Calculated properties

RPBE//r2SCAN+rVV10 gives the reaction Zn-O-H* + HfCl4 → Zn-O-HfCl3* + HCl (next cycle's ligand exchange; following O-H* + ZnMe2 → O-ZnMe* + CH4 and then O-ZnMe* + H2O → O-Zn(OH)* + CH4; the grafted Zn is bonded to one O and one OH of the surface) on α-cristobalite SiO2(101) with 4.9 single silanols per nm² (1.63 nm² cell) (remark: r2SCAN+rVV10 missed its lab check on barriers) an activation barrier (from the adsorbed state) of 1.23 eV, a transition-state energy (relative to the separated reactants) of 0.26 eV, a reverse barrier (from the adsorbed products) of 0.14 eV and an overall barrier (largest rise from any state to a later one, desorption included) of 1.23 eV.
rev-vdW-DF2//r2SCAN+rVV10 predicts that the etch step (*Si)2(*SiH)SiF + HF(g) → (*Si)2SiF2 + *SiH2 (HF breaking the Si-Si dimer bond) on (2×1)-reconstructed Si(100) carrying one H on every dimer atom (1.18 nm² cell) (remark: r2SCAN+rVV10 missed its lab check on barriers) has an activation barrier (from the adsorbed state) of 1.40 eV, a transition-state energy (relative to the separated reactants) of 1.06 eV and a reverse barrier of 2.49 eV.